Simulation summary

* Ge-Ge bond cleavage by aqueous HF in the GeH(SiH3)2-GeH3 cluster model of SiGe, 3 further explicit waters, etchant at 1 mol/L, direct path with no adduct: ωB97M-V/SMD//B3LYP-D4 (remark: this method missed its lab check) reactant complex (RC) electronic energy relative to infinitely separated reactants -22.8 kJ mol⁻¹, electronic energy of the transition state relative to the separated reactants (Ge-F forms, Ge-Ge breaks and 4 H transfers) 128.6 kJ/mol, electronic energy of the post-reactive complex measured from the reactants at infinite separation 0.2 kJ mol⁻¹
* wet chemical oxidation of the Si-Ge bond in SiGe (cluster model SiH(GeH3)(OH)-GeH3) by aqueous H2O2, 3 further explicit waters, etchant at 1 mol/L, multistep oxidation: ωB97M-V/SMD//B3LYP-D4 (remark: this method missed its lab check) reactant complex (RC) electronic energy relative to infinitely separated reactants -37.7 kJ mol⁻¹, electronic energy of TS1 (Si–O bond formation and H transfer) relative to the separated reactants 18.1 kJ mol⁻¹, electronic energy of the first intermediate (adduct) relative to the separated reactants 17.0 kJ mol⁻¹, electronic energy of TS2 (H transfer) relative to the separated reactants 37.0 kJ mol⁻¹, electronic energy of the second reaction intermediate (adduct) measured from the reactants at infinite separation -10.5 kJ mol⁻¹, electronic energy of the third transition state relative to the separated reactants (Ge-O forms, Si-Ge breaks, O-O breaks and H transfer) 36.7 kJ/mol